DFT results

the reaction CHC(O)CHC(O)O* → CC(O)CHC(O)O* + H* on Rh(100) / rev-vdW-DF2 (remark: this method missed its lab check) / activation barrier from the adsorbed reactant 0.66 eV